{"formula": "Zn2Pb2As3P", "sg": "C2", "xc": "DFT (PBEsol)", "density of states within about 0.2 eV of the Fermi level [states/eV per atom]": 0.050}
{"formula": "TiWMn₄", "sg": "F-43m", "xc": "TASK", "density of states within about 0.2 eV of the Fermi level [states/eV per atom]": 1.376}
{"formula": "Sc₅PdAl₄", "sg": "P4/mmm", "xc": "vdW-DF2", "remark": "doubtful", "density of states within about 0.2 eV of the Fermi level [states/eV per atom]": 0.474}
{"formula": "Pd8Ag", "sg": "I4/mmm", "case": "+2.4% biaxial strain in the (001) plane", "xc": "r2SCAN meta-GGA", "density of states within about 0.2 eV of the Fermi level [states/eV per atom]": 1.708, "energy relative to the unstrained cell [meV/atom]": 6.025, "mean in-plane stress, positive in tension [GPa]": 2.227}
{"formula": "LaCoGe", "sg": "P4/nmm", "case": "-2.25% biaxial strain in the (001) plane", "xc": "DFT (PBEsol)", "density of states within about 0.2 eV of the Fermi level [states/eV per atom]": 0.585, "spin polarisation near the Fermi level [%]": 40.11, "largest spin moment on one atom [μB]": 0.322, "mean in-plane stress, positive in tension [GPa]": -2.831}
{"formula": "Nb₈Ti", "sg": "I4/mmm", "case": "-3.6% biaxial strain parallel to (100)", "xc": "DFT (PBEsol)", "density of states within about 0.2 eV of the Fermi level [states/eV per atom]": 1.489, "energy relative to the unstrained cell [meV/atom]": 38.28, "mean in-plane stress, positive in tension [GPa]": -9.934}
{"formula": "BaZrN2", "sg": "R-3m", "case": "+1.6% biaxial strain in the (10-10) plane", "xc": "optB88-vdW", "remark": "doubtful: the average over energy may be far from the value at the Fermi level itself, and can even change the other way", "density of states within about 0.2 eV of the Fermi level [states/eV per atom]": 0.144}
{"formula": "Rh₈Au", "sg": "I4/mmm", "xc": "r2SCAN meta-GGA", "density of states within about 0.2 eV of the Fermi level [states/eV per atom]": 1.496}
{"formula": "Hf₅Te₄", "sg": "I4/m", "case": "-0.5% biaxial strain parallel to (001)", "xc": "r2SCAN meta-GGA", "density of states within about 0.2 eV of the Fermi level [states/eV per atom]": 0.526, "energy relative to the unstrained cell [meV/atom]": 0.408, "mean in-plane stress, positive in tension [GPa]": -0.608}
{"formula": "LaRh₂O₆", "sg": "P-31m", "case": "+2.4% biaxial strain parallel to (10-10)", "xc": "WC", "density of states within about 0.2 eV of the Fermi level [states/eV per atom]": 0.496, "spin polarisation near the Fermi level [%]": -6.41, "largest spin moment on one atom [μB]": 0.751}
{"formula": "Ag₂SnSTe₂", "sg": "P3m1", "xc": "DFT (PBEsol)", "density of states within about 0.2 eV of the Fermi level [states/eV per atom]": 0.626}
{"formula": "YbNi₂Ge₂", "sg": "I4/mmm", "case": "ε = +3% along [001], all other strain components zero", "xc": "WC", "density of states within about 0.2 eV of the Fermi level [states/eV per atom]": 1.525}
{"formula": "Co5Ni", "sg": "Cmmm", "xc": "OFR2", "density of states within about 0.2 eV of the Fermi level [states/eV per atom]": 1.051, "spin polarisation near the Fermi level [%]": -73.79, "largest spin moment on one atom [μB]": 1.713}
{"formula": "Ca₂Au₄Zn₃Ga", "sg": "P-4m2", "case": "-4.5% uniaxial deformation along [110]", "xc": "MS-B86bl", "density of states within about 0.2 eV of the Fermi level [states/eV per atom]": 0.390}
{"formula": "Mn₂SiGe", "sg": "P2₁", "xc": "r2SCAN meta-GGA", "density of states within about 0.2 eV of the Fermi level [states/eV per atom]": 0.363, "spin polarisation near the Fermi level [%]": -28.12, "shear modulus (Hill average) [GPa]": 91.32, "Young's modulus (Hill average) [GPa]": 224.7, "largest spin moment on one atom [μB]": 2.447, "Poisson's ratio (Hill average)": 0.230}
{"formula": "Zr2CrRh", "sg": "Cmmm", "xc": "r2SCAN meta-GGA", "density of states within about 0.2 eV of the Fermi level [states/eV per atom]": 0.872, "spin polarisation near the Fermi level [%]": -43.36, "largest spin moment on one atom [μB]": 2.071}
{"formula": "Pb3NiN2O", "sg": "P4/mmm", "xc": "LDA+U", "density of states within about 0.2 eV of the Fermi level [states/eV per atom]": 0.238, "spin polarisation near the Fermi level [%]": 28.05, "largest spin moment on one atom [μB]": 1.408}
{"formula": "Mo₂Co₂Al", "sg": "Immm", "case": "in the Ti₂Co₂Al lattice", "xc": "HSE06 hybrid DFT", "density of states within about 0.2 eV of the Fermi level [states/eV per atom]": 0.536}
{"formula": "Mn₂S₃", "sg": "R-3c", "case": "pressurized to 3 GPa", "xc": "r2SCAN meta-GGA", "density of states within about 0.2 eV of the Fermi level [states/eV per atom]": 0.430, "largest spin moment on one atom [μB]": 2.761}
{"formula": "Y₂WMoGe₂C", "sg": "Cm", "case": "+1.5% uniaxial deformation along [001]", "xc": "MGGAC", "remark": "doubtful: the average over energy may be far from the value at the Fermi level itself, and can even change the other way", "density of states within about 0.2 eV of the Fermi level [states/eV per atom]": 0.254}
{"formula": "PbCoC₂O₆", "sg": "R-3m", "xc": "r2SCAN meta-GGA", "density of states within about 0.2 eV of the Fermi level [states/eV per atom]": 0.468, "spin polarisation near the Fermi level [%]": -100, "largest spin moment on one atom [μB]": 2.678}
{"formula": "Co₃Al₂", "sg": "P4/mmm", "case": "+1.5% biaxial strain parallel to (001)", "xc": "DFT-LDA", "density of states within about 0.2 eV of the Fermi level [states/eV per atom]": 0.759, "spin polarisation near the Fermi level [%]": -41.90, "largest spin moment on one atom [μB]": 1.736}
{"formula": "Sr₂WInO₆", "sg": "Fm-3m", "xc": "DFT-LDA", "remark": "doubtful: the average over energy may be far from the value at the Fermi level itself, and can even change the other way", "density of states within about 0.2 eV of the Fermi level [states/eV per atom]": 0.734}
{"formula": "BaSrMnZn₂As₂O₂", "sg": "I4mm", "xc": "r2SCAN meta-GGA", "density of states within about 0.2 eV of the Fermi level [states/eV per atom]": 0.058, "spin polarisation near the Fermi level [%]": 38.38, "largest spin moment on one atom [μB]": 4.345}
{"formula": "MoTiSiC₃", "sg": "P3m1", "xc": "PBEsol+SOC", "density of states within about 0.2 eV of the Fermi level [states/eV per atom]": 0.445}
{"formula": "Pt2Au3", "sg": "R-3m", "case": "at 4 GPa", "xc": "SCAN", "density of states within about 0.2 eV of the Fermi level [states/eV per atom]": 0.434}
{"formula": "PdCoO₂ delafossite", "case": "[1-100], [0001] shear strain component = +2.4%", "xc": "vdW-DF-cx", "density of states within about 0.2 eV of the Fermi level [states/eV per atom]": 0.214, "mean Fermi velocity [10⁵ m/s]": 4.094}
{"formula": "AlBSb₂", "sg": "R3m", "case": "+2.25% biaxial strain parallel to (10-10)", "xc": "TM", "density of states within about 0.2 eV of the Fermi level [states/eV per atom]": 0.039}
{"formula": "Pt₂Cu₂Ga", "sg": "R-3m", "xc": "AM05", "density of states within about 0.2 eV of the Fermi level [states/eV per atom]": 0.566}
{"formula": "MnB₄", "sg": "Pnnm", "case": "ε = +2.25% along [100], all other strain components zero", "xc": "DFT (PBEsol)", "density of states within about 0.2 eV of the Fermi level [states/eV per atom]": 0.205, "spin polarisation near the Fermi level [%]": -9.56, "largest spin moment on one atom [μB]": 0.532, "energy relative to the unstrained cell [meV/atom]": 5.167, "uniaxial stress, positive in tension [GPa]": 11.50}
{"formula": "MnP-type VS", "case": "+0.8% uniaxial deformation along [100]", "xc": "DFT (PBEsol)", "density of states within about 0.2 eV of the Fermi level [states/eV per atom]": 0.905, "energy relative to the unstrained cell [meV/atom]": 0.313, "uniaxial stress, positive in tension [GPa]": 0.959}
{"formula": "CaAgAs", "sg": "P-6m2", "xc": "DFT (PBEsol)", "density of states within about 0.2 eV of the Fermi level [states/eV per atom]": 0.263, "mean Fermi velocity [10⁵ m/s]": 4.180, "shear modulus (Hill average) [GPa]": 26.58, "Young's modulus (Hill average) [GPa]": 69.52, "energy relative to the P63mc structure [meV/atom]": 72.26, "Poisson's ratio (Hill average)": 0.308}